First-principles data

formula; system; functional; remark; result
product complex of the gas-phase abstraction Al(CH3CH(CH3)O)(CH3)2 + O → Al(CH3C(CH3)O)(CH3)2 + OH; S = 1; ωB97X-D3(BJ); -; "C-H distance (bond that the reaction breaks) 4.40 Å; C-H Mayer bond order (bond that the reaction breaks) 0.00; O-H distance (bond that the reaction forms) 0.96 Å; O-H Mayer bond order (bond that the reaction forms) 0.94"
transition state for the gas-phase abstraction reaction Sn(CH₃)₄ + O → Sn(CH₂)(CH₃)₃ + OH; on the triplet potential energy surface; ωB97X-D3(BJ); -; "C-H distance (breaking bond) 1.29 Å; C-H Mayer bond order (breaking bond) 0.56; O-H distance (forming bond) 1.24 Å; O-H Mayer bond order (forming bond) 0.48"
the reactant complex of the gas-phase abstraction Cu(P(CH3)3)(acac) + O → Cu(CH3C(O)CHC(CH2)O)(P(CH3)3) + OH; "triplet; acac: acetylacetonate"; ωB97X-D3(BJ); -; "C-H distance (bond that the reaction breaks) 1.10 Å; C-H Mayer bond order (bond that the reaction breaks) 0.95; O-H distance (bond that the reaction forms) 5.02 Å; O-H Mayer bond order (bond that the reaction forms) 0.00"
the gas-phase abstraction Ni(tmeda)Cl2 + O → Ni(CH3N(CH3)CH2CHN(CH3)CH3)Cl2 + OH; tmeda: tetramethylethylenediamine; ωB97X-D3(BJ); -; "C-H distance (reacting bond in the first reactant) 1.11 Å; C-H Mayer bond order (reacting bond in the first reactant) 0.93; Hirshfeld charge on the Ni in the first reactant 0.28 e; Hirshfeld charge on the C at the reaction site in the first reactant -0.02 e"
gas-phase abstraction reaction between Cu(acac)2 and chlorine atoms producing Cu(CH₃C(O)CHC(CH₂)O)(acac) plus HCl; acac: acetylacetonate; ωB97X-D3(BJ); -; "C-H distance (reacting bond in the first reactant) 1.10 Å; C-H Mayer bond order (reacting bond in the first reactant) 0.95; Hirshfeld charge on the Cu in the first reactant 0.65 e; Hirshfeld charge on the C at the reaction site in the first reactant -0.11 e"
abstraction reaction SiCl(CH₃)₃ + CH₃ → SiCl(CH₂)(CH₃)₂ + CH₄ in the gas phase; -; ωB97X-D3(BJ); -; "C-H distance (reacting bond in the first reactant) 1.10 Å; C-H Mayer bond order (reacting bond in the first reactant) 0.93; Hirshfeld charge on the C at the reaction site in the first reactant -0.24 e"
gas-phase oxidative addition of CH₄ to the acetylacetonate complex Rh(C₂H₄)₂(acac), yielding RhH(C₂H₄)₂(acac)(CH₃); acac: acetylacetonate; ωB97X-D3(BJ); a species has a lower, rearranged form; "C-H distance (broken bond, in the product) 2.42 Å; C-H Mayer bond order (broken bond, in the product) 0.04; Rh-C distance (new bond in the product) 2.02 Å; Rh-C Mayer bond order (new bond in the product) 1.02; Rh-H distance (new bond in the product) 1.53 Å; Rh-H Mayer bond order (new bond in the product) 0.85"
transition state for the gas-phase abstraction reaction Al(C₂H₅)₃ + H → Al(CH₃CH)(C₂H₅)₂ + H₂; doublet PES; ωB97X-D3(BJ); -; "C-H distance (breaking bond) 1.29 Å; C-H Mayer bond order (breaking bond) 0.53; H-H distance (forming bond) 1.02 Å; H-H Mayer bond order (forming bond) 0.38"